First-principles data

Pb$_3$Te$_2$Br$_2$ (C2/m) was studied in hybrid DFT (HSE06), where its calculated band gap equals 1.59 eV.
Within r2SCANh, ordered ZnSiSb$_{0.5}$As$_{1.5}$ (C2) is found to have a formation energy of -0.22 eV/atom.
Rb2MgGeTe4 (I-42m) was studied in DFT (r2SCAN), where its density equals 4.50 g/cm³, its energy above competing phases equals -12 meV/atom and its cohesive energy equals 2.88 eV/atom.
Within hybrid DFT (HSE06), In$_8$Te$_{12}$Se$_3$ (C2/c) is found to have a calculated least direct gap of 1.63 eV and a calculated band gap with spin-orbit coupling of 1.52 eV.